Relaxed structures from a DFT study of Ir(CH2CHCH) adsorbed on Si-terminated IrSi(011) (axes b < a < c) precovered with 2.5 Cl per nm²

They can include metastable forms and reference structures, such as a clean host or a free molecule. Learned potentials proposed many of the starting structures, and made any amorphous part.

A slab (C3Cl4H4Ir49Si48), relaxed in rev-vdW-DF2 with the first 48 atoms held:
108
Lattice="13.176 0 0 -5.5698 11.9409 0 0 0 25" pbc="T T F"
Si 6.923 2.416 6
Si -0.296 2.818 6
Si 2.237 5.401 6
Si 8.194 5.803 6
Si -2.449 8.386 6
Si 3.507 8.788 6
Si 6.04 11.371 6
Si -1.179 11.774 6
Ir 0.398 0.6 6.788
Ir 4.62 2.107 6.788
Ir 8.888 3.585 6.788
Ir -0.066 5.092 6.788
Ir 4.201 6.571 6.788
Ir 8.423 8.078 6.788
Ir -0.485 9.556 6.788
Ir 3.737 11.063 6.788
Ir 6.696 0.194 7.05
Ir 10.963 1.672 7.05
Ir 2.009 3.179 7.05
Ir 6.277 4.657 7.05
Ir -2.677 6.164 7.05
Ir 1.59 7.643 7.05
Ir 5.812 9.15 7.05
Ir -3.096 10.628 7.05
Si 2.703 0.961 7.837
Si 8.66 1.364 7.837
Si 11.193 3.947 7.837
Si 3.973 4.349 7.837
Si 6.506 6.932 7.837
Si -0.713 7.334 7.837
Si 1.82 9.917 7.837
Si 7.777 10.319 7.837
Si 12.434 0.724 8.916
Si 5.215 1.126 8.916
Si 7.747 3.709 8.916
Si 0.528 4.111 8.916
Si 3.061 6.694 8.916
Si 9.018 7.096 8.916
Si -1.625 9.68 8.916
Si 4.331 10.082 8.916
Ir 10.131 0.415 9.704
Ir 1.222 1.894 9.704
Ir 5.444 3.401 9.704
Ir 9.712 4.879 9.704
Ir 0.758 6.386 9.704
Ir 5.025 7.864 9.704
Ir -3.929 9.371 9.704
Ir 0.339 10.849 9.704
Ir 7.511 1.494 9.888
Ir -1.365 2.994 9.931
Ir 2.845 4.5 9.944
Ir 7.121 5.958 9.899
Ir -1.863 7.466 9.88
Ir 2.427 8.943 9.902
Ir 6.625 10.443 9.901
Ir -2.26 11.918 9.886
Si 3.516 2.252 10.71
Si 9.496 2.65 10.715
Si -1.201 5.267 10.741
Si 4.842 5.65 10.715
Si 7.309 8.235 10.746
Si 0.11 8.631 10.701
Si 2.618 11.227 10.716
Si -4.549 11.58 10.716
Si 1.373 5.39 11.776
Si 3.926 8.029 11.844
Si 0.099 2.015 11.887
Si 6.109 2.437 11.883
Si 8.586 5.047 11.92
Si -3.312 8.424 11.918
Si -0.766 11.029 11.923
Si 5.229 11.368 11.888
Ir 1.56 7.752 12.425
Ir 6.838 0.226 12.529
Ir 10.929 1.771 12.508
Ir 6.222 4.795 12.537
Ir -2.521 6.188 12.538
Ir -3.101 10.765 12.506
Ir 2.103 3.179 12.566
Ir 5.953 9.158 12.562
Ir 4.145 1.276 12.744
Ir 8.348 2.827 12.741
Ir -1.042 8.785 12.729
Ir 3.272 10.206 12.725
Ir 7.469 11.738 12.733
Ir -0.516 4.166 12.751
Ir 3.595 5.796 12.767
Ir 7.971 7.232 12.76
Si 9.069 0.561 13.401
Si 4.399 3.543 13.422
Si 1.828 0.954 13.619
Si 10.331 3.965 13.592
Si 5.689 6.939 13.625
Si 8.187 9.536 13.602
Si 0.964 9.906 13.566
Si -0.476 6.652 13.658
Ir 1.324 5.364 14.24
C 4.091 6.819 14.617
H 3.657 7.833 14.63
C 3.322 5.918 15.464
Cl 1.749 1.118 15.695
Cl 10.244 4.062 15.672
Cl 8.391 9.436 15.671
Cl 0.89 10.026 15.656
H 3.77 4.97 15.781
C 2.077 6.32 16.028
H 1.834 7.386 16.047
H 1.678 5.743 16.87

A slab (C3Cl4H4Ir49Si48), relaxed in rev-vdW-DF2 with the first 48 atoms held:
108
Lattice="13.176 0 0 -5.5698 11.9409 0 0 0 25" pbc="T T F"
Si 6.923 2.416 6
Si -0.296 2.818 6
Si 2.237 5.401 6
Si 8.194 5.803 6
Si -2.449 8.386 6
Si 3.507 8.788 6
Si 6.04 11.371 6
Si -1.179 11.774 6
Ir 0.398 0.6 6.788
Ir 4.62 2.107 6.788
Ir 8.888 3.585 6.788
Ir -0.066 5.092 6.788
Ir 4.201 6.571 6.788
Ir 8.423 8.078 6.788
Ir -0.485 9.556 6.788
Ir 3.737 11.063 6.788
Ir 6.696 0.194 7.05
Ir 10.963 1.672 7.05
Ir 2.009 3.179 7.05
Ir 6.277 4.657 7.05
Ir -2.677 6.164 7.05
Ir 1.59 7.643 7.05
Ir 5.812 9.15 7.05
Ir -3.096 10.628 7.05
Si 2.703 0.961 7.837
Si 8.66 1.364 7.837
Si 11.193 3.947 7.837
Si 3.973 4.349 7.837
Si 6.506 6.932 7.837
Si -0.713 7.334 7.837
Si 1.82 9.917 7.837
Si 7.777 10.319 7.837
Si 12.434 0.724 8.916
Si 5.215 1.126 8.916
Si 7.747 3.709 8.916
Si 0.528 4.111 8.916
Si 3.061 6.694 8.916
Si 9.018 7.096 8.916
Si -1.625 9.68 8.916
Si 4.331 10.082 8.916
Ir 10.131 0.415 9.704
Ir 1.222 1.894 9.704
Ir 5.444 3.401 9.704
Ir 9.712 4.879 9.704
Ir 0.758 6.386 9.704
Ir 5.025 7.864 9.704
Ir -3.929 9.371 9.704
Ir 0.339 10.849 9.704
Ir 7.53 1.517 9.903
Ir 11.791 2.962 9.922
Ir 2.833 4.494 9.908
Ir 7.122 5.962 9.891
Ir -1.859 7.474 9.893
Ir 2.438 8.974 9.92
Ir 6.63 10.453 9.901
Ir -2.264 11.922 9.892
Si 3.521 2.263 10.712
Si -1.194 5.265 10.73
Si 4.831 5.621 10.708
Si 7.339 8.229 10.736
Si 0.122 8.62 10.723
Si 9.541 2.624 10.789
Si 2.614 11.258 10.755
Si -4.582 11.607 10.789
Si 3.877 8.036 11.833
Si 5.265 11.441 11.751
Si 0.109 2.11 11.875
Si 6.121 2.487 11.904
Si 8.643 5.106 11.922
Si 1.39 5.474 11.929
Si -3.278 8.472 11.916
Si -0.747 11.048 11.924
Ir 2.17 3.246 12.513
Ir 6.306 4.831 12.506
Ir -2.514 6.258 12.546
Ir 1.568 7.797 12.502
Ir 5.91 9.201 12.522
Ir -3.104 10.791 12.541
Ir 6.875 0.252 12.563
Ir 4.21 1.319 12.736
Ir 11.026 1.827 12.688
Ir -0.531 4.294 12.734
Ir 3.667 5.812 12.74
Ir -1.018 8.818 12.746
Ir 3.291 10.161 12.731
Ir 8.373 2.87 12.778
Ir 7.984 7.323 12.812
Ir 7.53 11.881 12.968
Si 1.93 1.06 13.448
Si 5.654 6.959 13.398
Si 4.416 3.601 13.575
Si 10.351 4.035 13.617
Si -0.292 6.59 13.598
Si 0.981 9.953 13.606
Si 8.209 9.577 13.66
Si 8.875 0.741 13.751
Ir 5.16 11.425 14.151
C 7.691 10.593 15.145
H 5.256 8.98 15.392
Cl 4.602 3.559 15.65
H -4.662 11.178 15.569
Cl 10.218 4.156 15.691
Cl -0.035 6.489 15.657
C 5.228 10.013 15.748
Cl 0.922 10.104 15.683
C 6.454 10.765 15.857
H 4.468 10.198 16.511
H 6.487 11.535 16.637

A slab (C3Cl4H4Ir49Si48), relaxed in rev-vdW-DF2 with the first 48 atoms held:
108
Lattice="13.176 0 0 -5.5698 11.9409 0 0 0 25" pbc="T T F"
Si 6.923 2.416 6
Si -0.296 2.818 6
Si 2.237 5.401 6
Si 8.194 5.803 6
Si -2.449 8.386 6
Si 3.507 8.788 6
Si 6.04 11.371 6
Si -1.179 11.774 6
Ir 0.398 0.6 6.788
Ir 4.62 2.107 6.788
Ir 8.888 3.585 6.788
Ir -0.066 5.092 6.788
Ir 4.201 6.571 6.788
Ir 8.423 8.078 6.788
Ir -0.485 9.556 6.788
Ir 3.737 11.063 6.788
Ir 6.696 0.194 7.05
Ir 10.963 1.672 7.05
Ir 2.009 3.179 7.05
Ir 6.277 4.657 7.05
Ir -2.677 6.164 7.05
Ir 1.59 7.643 7.05
Ir 5.812 9.15 7.05
Ir -3.096 10.628 7.05
Si 2.703 0.961 7.837
Si 8.66 1.364 7.837
Si 11.193 3.947 7.837
Si 3.973 4.349 7.837
Si 6.506 6.932 7.837
Si -0.713 7.334 7.837
Si 1.82 9.917 7.837
Si 7.777 10.319 7.837
Si 12.434 0.724 8.916
Si 5.215 1.126 8.916
Si 7.747 3.709 8.916
Si 0.528 4.111 8.916
Si 3.061 6.694 8.916
Si 9.018 7.096 8.916
Si -1.625 9.68 8.916
Si 4.331 10.082 8.916
Ir 10.131 0.415 9.704
Ir 1.222 1.894 9.704
Ir 5.444 3.401 9.704
Ir 9.712 4.879 9.704
Ir 0.758 6.386 9.704
Ir 5.025 7.864 9.704
Ir -3.929 9.371 9.704
Ir 0.339 10.849 9.704
Ir 7.511 1.498 9.888
Ir -1.36 3.002 9.912
Ir 2.839 4.494 9.939
Ir 7.118 5.96 9.885
Ir -1.859 7.462 9.902
Ir 2.428 8.938 9.892
Ir 6.628 10.447 9.902
Ir -2.261 11.917 9.89
Si 3.502 2.264 10.712
Si 9.502 2.647 10.699
Si 4.829 5.646 10.717
Si 0.12 8.63 10.701
Si 2.623 11.224 10.712
Si -4.56 11.597 10.715
Si -1.196 5.263 10.767
Si 7.308 8.228 10.757
Si 1.392 5.386 11.788
Si 0.141 2.051 11.894
Si 6.079 2.462 11.902
Si 8.572 5.081 11.89
Si 3.932 8.017 11.853
Si -3.278 8.392 11.89
Si -0.765 11.027 11.92
Si 5.205 11.398 11.93
Ir 1.575 7.747 12.418
Ir 6.849 0.235 12.493
Ir 10.954 1.803 12.475
Ir 6.239 4.816 12.492
Ir -3.109 10.75 12.504
Ir 2.146 3.197 12.636
Ir -2.522 6.173 12.611
Ir 5.938 9.17 12.568
Ir 4.152 1.273 12.699
Ir 8.33 2.804 12.725
Ir -1.026 8.787 12.729
Ir 3.27 10.211 12.71
Ir 7.468 11.781 12.741
Ir -0.475 4.191 12.79
Ir 3.62 5.766 12.81
Ir 7.972 7.249 12.818
Si 10.32 3.936 13.404
Si 8.191 9.556 13.404
Si 9.058 0.574 13.561
Si 1.852 0.97 13.626
Si 4.452 3.524 13.615
Si 5.682 6.922 13.649
Si 0.978 9.931 13.556
Si -0.434 6.672 13.658
Ir 1.368 5.414 14.279
C 4.073 6.867 14.631
H 3.671 7.894 14.572
C 3.249 6.048 15.518
Cl 9.3 0.552 15.627
Cl 4.982 3.138 15.61
Cl 0.817 10.1 15.635
Cl 1.763 0.972 15.707
H 3.662 5.128 15.93
H 1.781 7.601 15.938
C 2.006 6.535 16.017
H 1.567 6.037 16.889

A slab (C3Cl4H4Ir49Si48), relaxed in rev-vdW-DF2 with the first 48 atoms held:
108
Lattice="13.176 0 0 -5.5698 11.9409 0 0 0 25" pbc="T T F"
Si 6.923 2.416 6
Si -0.296 2.818 6
Si 2.237 5.401 6
Si 8.194 5.803 6
Si -2.449 8.386 6
Si 3.507 8.788 6
Si 6.04 11.371 6
Si -1.179 11.774 6
Ir 0.398 0.6 6.788
Ir 4.62 2.107 6.788
Ir 8.888 3.585 6.788
Ir -0.066 5.092 6.788
Ir 4.201 6.571 6.788
Ir 8.423 8.078 6.788
Ir -0.485 9.556 6.788
Ir 3.737 11.063 6.788
Ir 6.696 0.194 7.05
Ir 10.963 1.672 7.05
Ir 2.009 3.179 7.05
Ir 6.277 4.657 7.05
Ir -2.677 6.164 7.05
Ir 1.59 7.643 7.05
Ir 5.812 9.15 7.05
Ir -3.096 10.628 7.05
Si 2.703 0.961 7.837
Si 8.66 1.364 7.837
Si 11.193 3.947 7.837
Si 3.973 4.349 7.837
Si 6.506 6.932 7.837
Si -0.713 7.334 7.837
Si 1.82 9.917 7.837
Si 7.777 10.319 7.837
Si 12.434 0.724 8.916
Si 5.215 1.126 8.916
Si 7.747 3.709 8.916
Si 0.528 4.111 8.916
Si 3.061 6.694 8.916
Si 9.018 7.096 8.916
Si -1.625 9.68 8.916
Si 4.331 10.082 8.916
Ir 10.131 0.415 9.704
Ir 1.222 1.894 9.704
Ir 5.444 3.401 9.704
Ir 9.712 4.879 9.704
Ir 0.758 6.386 9.704
Ir 5.025 7.864 9.704
Ir -3.929 9.371 9.704
Ir 0.339 10.849 9.704
Ir 7.513 1.496 9.893
Ir -1.361 3.001 9.915
Ir 2.845 4.501 9.946
Ir 7.12 5.957 9.899
Ir -1.86 7.466 9.898
Ir 2.425 8.937 9.892
Ir 6.624 10.446 9.899
Ir -2.26 11.919 9.886
Si 3.514 2.253 10.712
Si 9.5 2.646 10.703
Si 4.842 5.65 10.716
Si 7.307 8.238 10.749
Si 0.112 8.633 10.703
Si 2.619 11.223 10.716
Si -4.553 11.583 10.714
Si -1.202 5.268 10.757
Si 1.373 5.393 11.781
Si 3.928 8.029 11.843
Si 0.115 2.03 11.89
Si 6.104 2.435 11.879
Si 8.56 5.068 11.893
Si -3.31 8.422 11.926
Si -0.764 11.034 11.923
Si 5.199 11.389 11.924
Ir 1.562 7.76 12.426
Ir 6.85 0.223 12.516
Ir 10.948 1.79 12.478
Ir 6.223 4.794 12.539
Ir -3.103 10.771 12.5
Ir 2.116 3.184 12.585
Ir -2.53 6.18 12.589
Ir 5.948 9.168 12.559
Ir 4.151 1.277 12.745
Ir 8.336 2.798 12.739
Ir -1.043 8.792 12.729
Ir 3.272 10.209 12.712
Ir 7.459 11.747 12.727
Ir -0.49 4.185 12.776
Ir 3.599 5.798 12.768
Ir 7.967 7.245 12.769
Si 4.408 3.544 13.432
Si 10.32 3.942 13.4
Si 9.064 0.562 13.574
Si 1.827 0.951 13.62
Si -0.434 6.665 13.644
Si 5.686 6.947 13.628
Si 8.183 9.553 13.596
Si 0.972 9.918 13.569
Ir 1.356 5.376 14.267
C 4.088 6.825 14.616
H 3.654 7.839 14.623
C 3.322 5.933 15.479
Cl 9.325 0.524 15.638
Cl 1.754 1.106 15.697
Cl 8.369 9.462 15.667
Cl 0.853 10.012 15.654
H 3.771 4.988 15.802
C 2.086 6.348 16.055
H 1.847 7.415 16.065
H 1.689 5.777 16.901

A slab (C3Cl4H4Ir49Si48), relaxed in rev-vdW-DF2 with the first 48 atoms held:
108
Lattice="13.176 0 0 -5.5698 11.9409 0 0 0 25" pbc="T T F"
Si 6.923 2.416 6
Si -0.296 2.818 6
Si 2.237 5.401 6
Si 8.194 5.803 6
Si -2.449 8.386 6
Si 3.507 8.788 6
Si 6.04 11.371 6
Si -1.179 11.774 6
Ir 0.398 0.6 6.788
Ir 4.62 2.107 6.788
Ir 8.888 3.585 6.788
Ir -0.066 5.092 6.788
Ir 4.201 6.571 6.788
Ir 8.423 8.078 6.788
Ir -0.485 9.556 6.788
Ir 3.737 11.063 6.788
Ir 6.696 0.194 7.05
Ir 10.963 1.672 7.05
Ir 2.009 3.179 7.05
Ir 6.277 4.657 7.05
Ir -2.677 6.164 7.05
Ir 1.59 7.643 7.05
Ir 5.812 9.15 7.05
Ir -3.096 10.628 7.05
Si 2.703 0.961 7.837
Si 8.66 1.364 7.837
Si 11.193 3.947 7.837
Si 3.973 4.349 7.837
Si 6.506 6.932 7.837
Si -0.713 7.334 7.837
Si 1.82 9.917 7.837
Si 7.777 10.319 7.837
Si 12.434 0.724 8.916
Si 5.215 1.126 8.916
Si 7.747 3.709 8.916
Si 0.528 4.111 8.916
Si 3.061 6.694 8.916
Si 9.018 7.096 8.916
Si -1.625 9.68 8.916
Si 4.331 10.082 8.916
Ir 10.131 0.415 9.704
Ir 1.222 1.894 9.704
Ir 5.444 3.401 9.704
Ir 9.712 4.879 9.704
Ir 0.758 6.386 9.704
Ir 5.025 7.864 9.704
Ir -3.929 9.371 9.704
Ir 0.339 10.849 9.704
Ir 7.518 1.495 9.913
Ir -1.374 2.968 9.885
Ir 2.849 4.508 9.927
Ir 7.117 5.967 9.9
Ir -1.856 7.473 9.9
Ir 2.416 8.932 9.897
Ir 6.637 10.456 9.924
Ir -2.255 11.925 9.89
Si 3.51 2.272 10.731
Si 9.505 2.646 10.71
Si -1.18 5.254 10.723
Si 4.838 5.64 10.736
Si 0.123 8.619 10.72
Si -4.547 11.603 10.723
Si 7.277 8.262 10.765
Si 2.641 11.208 10.769
Si 3.892 8.115 11.757
Si 0.098 2.119 11.887
Si 6.087 2.478 11.918
Si 8.572 5.104 11.87
Si 1.376 5.468 11.887
Si -3.255 8.484 11.919
Si -0.769 11.08 11.89
Si 5.209 11.445 11.906
Ir 10.964 1.845 12.508
Ir 2.14 3.231 12.544
Ir 6.241 4.821 12.528
Ir -2.548 6.24 12.53
Ir -3.083 10.804 12.527
Ir 6.863 0.258 12.566
Ir 1.614 7.788 12.593
Ir 5.918 9.243 12.614
Ir 8.343 2.841 12.74
Ir 3.584 5.798 12.73
Ir 4.187 1.331 12.757
Ir -0.517 4.322 12.759
Ir 7.985 7.306 12.759
Ir -0.994 8.803 12.767
Ir 7.469 11.789 12.751
Ir 3.319 10.322 12.894
Si 1.835 1.028 13.41
Si 10.322 4.016 13.399
Si 0.962 9.993 13.447
Si 9.096 0.679 13.616
Si 4.376 3.619 13.593
Si -0.318 6.58 13.619
Si 8.195 9.583 13.595
Si 5.998 6.711 13.918
Ir 3.926 7.942 14.175
C 5.306 7.093 15.598
Cl 9.289 0.698 15.701
Cl 4.446 3.548 15.683
Cl -0.161 6.536 15.702
H 5.807 9.262 15.743
Cl 8.507 9.575 15.667
C 5.051 8.49 15.905
H 4.817 6.306 16.184
C 3.705 8.858 16.183
H 3.461 9.915 16.295
H 3.02 8.15 16.665

A slab (Cl4Ir48Si48), relaxed in rev-vdW-DF2 with the first 48 atoms held:
100
Lattice="13.176 0 0 -5.5698 11.9409 0 0 0 25" pbc="T T F"
Si 6.923 2.416 6
Si -0.296 2.818 6
Si 2.237 5.401 6
Si 8.194 5.803 6
Si -2.449 8.386 6
Si 3.507 8.788 6
Si 6.04 11.371 6
Si -1.179 11.774 6
Ir 0.398 0.6 6.788
Ir 4.62 2.107 6.788
Ir 8.888 3.585 6.788
Ir -0.066 5.092 6.788
Ir 4.201 6.571 6.788
Ir 8.423 8.078 6.788
Ir -0.485 9.556 6.788
Ir 3.737 11.063 6.788
Ir 6.696 0.194 7.05
Ir 10.963 1.672 7.05
Ir 2.009 3.179 7.05
Ir 6.277 4.657 7.05
Ir -2.677 6.164 7.05
Ir 1.59 7.643 7.05
Ir 5.812 9.15 7.05
Ir -3.096 10.628 7.05
Si 2.703 0.961 7.837
Si 8.66 1.364 7.837
Si 11.193 3.947 7.837
Si 3.973 4.349 7.837
Si 6.506 6.932 7.837
Si -0.713 7.334 7.837
Si 1.82 9.917 7.837
Si 7.777 10.319 7.837
Si 12.434 0.724 8.916
Si 5.215 1.126 8.916
Si 7.747 3.709 8.916
Si 0.528 4.111 8.916
Si 3.061 6.694 8.916
Si 9.018 7.096 8.916
Si -1.625 9.68 8.916
Si 4.331 10.082 8.916
Ir 10.131 0.415 9.704
Ir 1.222 1.894 9.704
Ir 5.444 3.401 9.704
Ir 9.712 4.879 9.704
Ir 0.758 6.386 9.704
Ir 5.025 7.864 9.704
Ir -3.929 9.371 9.704
Ir 0.339 10.849 9.704
Ir 7.514 1.5 9.882
Ir -1.373 2.969 9.902
Ir 2.835 4.491 9.891
Ir 7.114 5.953 9.9
Ir -1.861 7.473 9.878
Ir 2.426 8.941 9.907
Ir 6.63 10.453 9.894
Ir -2.255 11.923 9.886
Si 3.511 2.266 10.715
Si 9.5 2.651 10.729
Si -1.177 5.256 10.711
Si 4.818 5.631 10.745
Si 7.322 8.238 10.725
Si 0.126 8.62 10.729
Si 2.622 11.228 10.722
Si -4.548 11.596 10.719
Si 0.133 2.098 11.923
Si 6.136 2.496 11.887
Si 8.624 5.095 11.924
Si 1.456 5.484 11.888
Si 3.903 8.097 11.887
Si -3.268 8.489 11.919
Si -0.743 11.062 11.916
Si 5.246 11.437 11.887
Ir 6.857 0.286 12.526
Ir 10.97 1.838 12.533
Ir 2.167 3.266 12.51
Ir -2.509 6.257 12.506
Ir 5.977 9.224 12.533
Ir -3.083 10.824 12.52
Ir 6.29 4.825 12.584
Ir 1.585 7.819 12.559
Ir -0.505 4.298 12.743
Ir 7.492 11.801 12.738
Ir 4.176 1.315 12.753
Ir 8.384 2.875 12.769
Ir 3.693 5.866 12.808
Ir 8.007 7.304 12.752
Ir -1.006 8.848 12.757
Ir 3.29 10.278 12.76
Si 9.088 0.629 13.409
Si 4.391 3.597 13.4
Si -0.293 6.594 13.403
Si 5.681 7.031 13.405
Si 1.867 1.024 13.595
Si 10.372 4.027 13.588
Si 8.209 9.598 13.599
Si 0.978 9.998 13.602
Cl 1.725 1.255 15.654
Cl 10.249 4.204 15.657
Cl 8.405 9.487 15.664
Cl 0.816 10.178 15.668
